With a collision-limit estimate on ωB97M(2)//PBE0-D3(BJ) with Lindemann falloff, we obtain for the gas-phase reaction Al(CH3CH(CH2)CH3)2(EtCp) → Al(CH3CH(CH2)CH3)(EtCp) + CH3CH(CH2)CH3 (remark: not checked against measurements) a log10 of an upper bound on the rate constant in s⁻¹ (300 °C, in 100 Pa of N2) of -8.0.

With a collision-limit estimate on CCSD(T)//PBE0-D3(BJ) with Lindemann falloff, we obtain for the gas-phase reaction Ni(PF3)4 → Ni(PF3)3 + PF3 (remark: not checked against measurements) a log10 of an upper bound on the rate constant in s⁻¹ (300 °C, in 100 Pa of N2) of 5.8.

Calculations on the gas-phase reaction Zn(C2H5)I → ZnI + C2H5 with a collision-limit estimate on ωB97M(2)//PBE0-D3(BJ) with Lindemann falloff (remark: not checked against measurements) yield a log10 of an upper bound on the rate constant in s⁻¹ (300 °C, in 100 Pa of N2) of -7.8.

Calculations on the gas-phase reaction vtms → Si(CH3)3 + CH2CH (vtms: vinyltrimethylsilane, SiC5H12) with a collision-limit estimate on PBE0-D3(BJ) with Lindemann falloff (remark: not checked against measurements) yield a log10 of an upper bound on the rate constant in s⁻¹ (300 °C, in 100 Pa of N2) of -17.5.

Calculations on the gas-phase reaction CH3CH(CH3)CH2CH(CH3)CH3 → CH3CH(CH2)CH3 + CH3CHCH3 with a collision-limit estimate on ωB97M(2)//PBE0-D3(BJ) with Lindemann falloff (remark: not checked against measurements) yield a log10 of an upper bound on the rate constant in s⁻¹ (300 °C, in 100 Pa of N2) of -12.4.

Calculations on the gas-phase reaction Al(CH3CH(CH2)CH3)2Br → Al(CH3CH(CH2)CH3)(CH3CHCH2)Br + CH3 with a collision-limit estimate on CCSD(T)//PBE0-D3(BJ) with Lindemann falloff (remark: not checked against measurements) yield a log10 of an upper bound on the rate constant in s⁻¹ (300 °C, in 100 Pa of N2) of -10.4.

With transition-state theory on r2SCAN-D4//PBE0-D3(BJ) with Lindemann falloff, we obtain for the gas-phase reaction Al(EtCp)Cl2 → AlHCl2 + cyclo[C(CHCH3)CHCHCHCH] (remark: the same calculation in ωB97M-V missed its lab check on main-group rates; the saddle lies below the separated products; a bond opens before this saddle, over an unknown barrier) a log10 of an upper bound on the rate constant in s⁻¹ (300 °C, in 100 Pa of N2) of -2.5.

With a collision-limit estimate on PBE0-D3(BJ) with Lindemann falloff, we obtain for the gas-phase reaction TiF3 → TiF2 + F (remark: not checked against measurements) a log10 of an upper bound on the rate constant in s⁻¹ (300 °C, in 100 Pa of N2) of -40.4.

With a collision-limit estimate on CCSD(T)//PBE0-D3(BJ) with Lindemann falloff, we obtain for the gas-phase reaction SiCl3I → SiCl3 + I (remark: not checked against measurements) a log10 of an upper bound on the rate constant in s⁻¹ (300 °C, in 100 Pa of N2) of -11.8.

Calculations on the gas-phase reaction CFCOH → CFCO + H with a collision-limit estimate on r2SCAN-D4//PBE0-D3(BJ) with Lindemann falloff (remark: not checked against measurements) yield a log10 of an upper bound on the rate constant in s⁻¹ (300 °C, in 100 Pa of N2) of -7.8.

Calculations on the gas-phase reaction Zn(C2H5)Br → Zn(C2H5) + Br with a collision-limit estimate on r2SCAN-D4//PBE0-D3(BJ) with Lindemann falloff (remark: not checked against measurements) yield a log10 of an upper bound on the rate constant in s⁻¹ (300 °C, in 100 Pa of N2) of -19.1.

Calculations on the gas-phase reaction CH3N(CH3)CH2CHCH2 → N(CH3)2 + CH2CHCH2 with a collision-limit estimate on CCSD(T)//PBE0-D3(BJ) with Lindemann falloff (remark: not checked against measurements; the program warned about an electronic state) yield a log10 of an upper bound on the rate constant in s⁻¹ (300 °C, in 100 Pa of N2) of -5.3.